Computed values

We ran r2SCAN on cubic CdCu2O4 (space group Fd-3m, No. 227) and found that its theoretical density is 6.40 g/cm^3, its energy relative to competing phases is 90 meV per atom and its atomization energy per atom is 3.67 eV atom⁻¹.
We ran PBE on cubic Au2MgGd (space group Fm-3m, No. 225) and found that its shear modulus G is 11 GPa and its Young's modulus is 31 GPa.
When Ba2ZnP2 (space group Ibam) is calculated with DD-RSH-CAM with spin-orbit coupling, the calculated band-gap energy is 1.36 eV.
We ran r2SCAN on tetragonal AuHgCs2F6 (space group I4/mmm, No. 139) and found that its enthalpy of formation is -2.03 eV atom⁻¹.
When rhombohedral ScKSe2 (space group R-3m, No. 166) is calculated with r2SCAN+rVV10, the V/N is 25.7 Å³ per atom.
We ran r2SCAN on tetragonal TiSiS (space group P4/nmm, No. 129) and found that its compression modulus is 137 GPa.
When tetragonal Tc2WO6 (space group P4_2/mnm, No. 136) is calculated with r2SCAN, the enthalpy of formation is -1.82 eV atom⁻¹.
We ran r2SCAN on rhombohedral V2CaN2 (space group R-3m, No. 166) and found that its V/N is 11.7 Å³ per atom.
We ran r2SCAN on hexagonal V2TeI2 (space group P6_3/mmc, No. 194) and found that its V/N is 29.7 Å³ per atom.
We ran r2SCAN+rVV10 on orthorhombic Cu2Gd (space group Imma, No. 74) and found that its calculated band-gap energy is 0.00 eV.
We ran r2SCAN on monoclinic CdNa2F4 (space group P2_1/c, No. 14) and found that its V/N is 14.3 Å³ per atom.
When tetragonal InLi3Ge2 (space group I4_1/amd, No. 141) is calculated with derived from the RPA on formation and cohesion (on PBEsol's orbitals), the random-phase approximation (RPA) formation energy E_f normalized per Li atom is -0.48 eV.
We ran r2SCAN+U on Ba3VO3(BO3) (space group P-1) and found that its theoretical density is 5.20 g/cm^3 and its energy relative to competing phases is 33 meV per atom.
When rhombohedral WVF6 (space group R-3, No. 148) is calculated with r2SCAN+U, the energy difference ΔE = E(AFM) − E(FM) with both states in the same structure is 11.5 meV per magnetic atom, the Δ(E_↑↓ − E_↑↑) per 1% increase in cell volume is -0.49 meV per magnetic atom, the excess volume ΔV/V of the FM configuration over the antiparallel configuration is -0.62 %, the moment magnitude with parallel spin alignment relative to that with antiparallel alignment is 1.01, the unsigned change in the stabilisation energy of parallel over antiparallel spins under +1% volumetric strain is 0.49 meV per magnetic atom and the unsigned relative volume change to equalize the energies of the two spin orders is 14.9 %.
We ran r2SCAN on orthorhombic BiAu2K (space group Pmmn, No. 59) and found that its theoretical density is 8.56 g/cm^3 and its atomization energy per atom is 2.75 eV atom⁻¹.
When orthorhombic ZrPbSr2O5 (space group Ima2, No. 46) is calculated with r2SCAN, the theoretical density is 6.13 g/cm^3 and the atomization energy per atom is 5.80 eV atom⁻¹.